DFT results

[PBE] TiVO3 (titanium vanadium oxide) (No. 161): largest local magnetic moment (spin contribution) = 2.063 μB